According to r2SCAN+rVV10, MnAlB (Cmmm, #65) (on the lattice of MnGaB) has a density of states within about 0.2 eV of the Fermi energy of 0.371 states/eV per atom.